DFT results

Formula  Case  Method  Remark  Core-level Ga 2p binding-energy shift (relative to its element's mean in the defect-free film) [eV]
a-InGaZnO4 (cooling rate 270 K/ps)  Ga atom (neighbours O at 1.82, 1.87 and 1.91 Å; H at 1.55 Å; nearest metal Ga at 3.12 Å; 1.55 Å from the defect) at an O vacancy holding one H (charge -1; as H on metal; the missing O was bonded to 1 In, 1 Ga and 2 Zn; nearest metals Ga at 1.9 Å, Zn at 2.4 Å, Zn at 2.5 Å, In at 2.9 Å and Ga at 3.4 Å)  r2SCAN ΔSCF  not checked against measurements; a learned potential made the glass; it may ionize in a larger cell; metals trap two of the electrons, and in HSE06 such forms are almost never as stable as charge +1; without the cell's charged background, about 0.2 eV higher per unit of positive charge  0.01